Calculated properties

(110)-oriented Hf5CN4 surface (No. 12), 12.1 Å film; r²SCAN; work function: 3.5 eV
(100)-oriented Fe3Ni2 surface (No. 53), 8.0 Å film; PBEsol; work function: 4.9 eV
BaMgGaSn2 (I-4m2), (100) surface, 7.0 Å film; r²SCAN; work function: 3.4 eV
(100)-oriented Mn2GaGe surface (No. 107), 4.1 Å film; r²SCAN (remark: doubtful); work function: 4.2 eV
(100)-oriented LaCu2P2 surface (No. 129), 8.4 Å film; r²SCAN+SOC; work function: 3.9 eV
TaAu2Cu, (110) film, about 8 Å thick; r²SCAN; work function: 4.6 eV
Pd3Au3Ag (P63/m), (0001) surface, 11.7 Å film; r²SCAN; work function: 5.2 eV
VMo2 (Cmcm), (001) surface, 13.0 Å film; r²SCAN; work function: 4.6 eV